Crystal	System	Functional	Remark	Cl 2p3/2 binding energy (referenced to the vacuum level of the adsorbate-free surface, calibrated to one measured line) [eV]
Si(111), with one F on each top Si atom	Cl atom (in Cl3Hf; bonded to Hf; one of 3 alike) of reacted HfCl4 (split into Cl3FHf (with F from the slab, on F) and Cl (on Si)), coverage 0.87 per nm²	r²SCAN ΔSCF on r²SCAN+rVV10 geometries	its lab check passed, but had no case like this; an idealized termination; other products may be lower	205.14